Within SevenNet-0 (machine-learned potential), HfZr2NbN4 (space group Pmmm) is found to have a bulk modulus of 282 GPa.
BaCu₂P₄ (space group I4/mmm, #139) was studied in MACE-MPA-0 (machine-learned potential), where its bulk modulus equals 63 GPa.
KNa2Cu3P2 (space group R-3m) was studied in PET-OMAD-S (machine-learned potential), where its bulk modulus equals 37 GPa.
ScGaWO₆ (space group P3̄1c, #163) was studied in MACE-MPA-0+D3(BJ) (machine-learned potential), where its bulk modulus equals 181 GPa.
Within PET-OMat-S (machine-learned potential), ScRuCoIn (space group F4̄3m, #216) is found to have a bulk modulus of 137 GPa.
Na₂CdGeS₄ (space group I4̄2m, #121) was studied in MACE-MPA-0 (machine-learned potential), where its bulk modulus equals 34 GPa.
Within DFT (PBEsol), Na₂BaP₂ (space group I4/mmm, #139) is found to have a bulk modulus of 38 GPa.
CdInSbSe (space group R3m, #160) was studied in SevenNet-l3i5 (machine-learned potential), where its bulk modulus equals 41 GPa.
ordered In₀.₆Ga₀.₄As₀.₂Sb₀.₈ (space group R3m, #160) was studied in PET-MAD-S 1.6 (machine-learned potential), where its bulk modulus equals 46 GPa.
Pb₆Se₃S₂ (space group C2/m, #12) was studied in PET-OMat-S (machine-learned potential), where its bulk modulus equals 34 GPa.
BaMg₂As₂O₈ (space group R3̄, #148) was studied in DFT (PBEsol), where its bulk modulus equals 62 GPa.
Within DFT (PBEsol), Pd3Au3Cu3In2Sn (space group P-1) is found to have a bulk modulus of 153 GPa.
Within MACE-MPA-0 (machine-learned potential), MgRuAs (space group P6̄2m, #189) is found to have a bulk modulus of 133 GPa.
Within DFT (PBEsol), NbMn₄Mg (space group F4̄3m, #216) is found to have a bulk modulus of 212 GPa.
Within DFT (PBEsol), In₂SbTe (space group P4/mmm, #123) is found to have a bulk modulus of 54 GPa.
Within DFT (PBEsol), RbCsAg₃AuAs₂ (space group Cm, #8) is found to have a bulk modulus of 30 GPa.